First-principles data

| compound | case | method | remark | Marcus barrier height for electron trapping at the defect with charge +3 [eV] | Marcus barrier for valence-band hole capture by the +2 charge state [eV] |
|---|---|---|---|---|---|
| aluminum nitride | Al self-interstitial, spin magnetic moments of 0 and 1 μB in charge states +3 and +2, respectively, metastable in charge state +2 | DD-r2SCAN | one charge is never the lowest (negative U); one vibration describes it poorly; from an extrapolated curve; such barriers missed their lab check, and real ones can be far lower | 0.06 | 0.91 |